DFT results

Within r2SCAN, Cu3IrO6Rh2 [C2/m, #12] is found to have a magnetic moment of 0.00 Bohr magnetons per atom.
Cs6AgI5 [P-3m1] was studied in r2SCAN+rVV10, where its magnetic moment equals 0.00 Bohr magnetons per atom.
As2CdZn2 [P42/nmc, #137] was studied in r2SCAN, where its magnetic moment equals 0.00 Bohr magnetons per atom.
Within r2SCAN, As3Si8Sr [C2/m, #12] is found to have a magnetic moment of 0.00 Bohr magnetons per atom.
Within r2SCAN, ScFe4P2 [P42/mnm] is found to have a magnetic moment of 1.42 Bohr magnetons per atom.
AuF48KPd7Zn7 [R3, #146] was studied in r2SCAN0, where its magnetic moment equals 0.00 Bohr magnetons per atom.
Within r2SCAN, Zr [R-3m] is found to have a magnetic moment of 0.00 Bohr magnetons per atom.
LaBeB3O7 [Pc] was studied in HSE06, where its magnetic moment equals 0.00 Bohr magnetons per atom.